Calculated properties

We ran PBEsol on a zinc-on-palladium substitution in orthorhombic Nb2Pd4InGa in Pmmm, No. 47 (on 1 of 16 sublattice sites) and found that its DOS within ~0.4 eV of EF is 0.639 states/eV per atom.
We ran PBEsol on a neutral titanium vacancy in cubic Ba2TiMoO6 in Fm-3m, No. 225 (supercell of 40 atoms) (remark: doubtful) and found that its DOS within ~0.4 eV of EF is 0.217 states/eV per atom.
We ran r²SCAN on tetragonal YSc4Ni5 in P4/mmm, No. 123 and found that its DOS within ~0.4 eV of EF is 0.646 states/eV per atom.
We ran HSE06 on neutral gallium on the manganese site (11-fold site) in rhombohedral Mn3Ga4 in R-3m, No. 166 (supercell of 28 atoms) and found that its DOS within ~0.4 eV of EF is 0.339 states/eV per atom, its spin polarization near EF is -21.53 %, its net spin magnetisation per cell is 36.6 μB and its maximum local spin moment is 3.689 μB.
When a neutral Pt-on-Mg antisite in MgPt2In in I4/mmm (32-atom cell) is calculated with r²SCAN, the DOS within ~0.4 eV of EF is 0.267 states/eV per atom.
We ran rVV10 on monoclinic ordered Mo0.75W0.25Te2 in Pm, No. 6 and found that its DOS within ~0.4 eV of EF is 0.354 states/eV per atom and its energy relative to the composition-weighted average of MoTe2 and WTe2 in their P21/m forms is 0.172 meV atom⁻¹.
When Na substituting for Zr in Zr2V3Cr in R-3m (1 in 8) is calculated with vdW-DF2, the DOS within ~0.4 eV of EF is 1.433 states/eV per atom.
We ran TASK on Sc4RhPd3 in P4/mmm and found that its DOS within ~0.4 eV of EF is 0.557 states/eV per atom.
We ran r2SCAN+rVV10 on orthorhombic GeSi8C3 in Pmm2, No. 25 and found that its DOS within ~0.4 eV of EF is 0.091 states/eV per atom.
When Nb2WAlC2 in P3m1 is calculated with r²SCAN, the DOS within ~0.4 eV of EF is 0.404 states/eV per atom.
When tetragonal HfPd6Al in P4/mmm, No. 123 is calculated with HSE06, the DOS within ~0.4 eV of EF is 0.241 states/eV per atom.
We ran PBEsol on Zn substituting for Mg (4-fold site) in Mg9Si5 in P63/m (1 in 18) and found that its DOS within ~0.4 eV of EF is 0.131 states/eV per atom.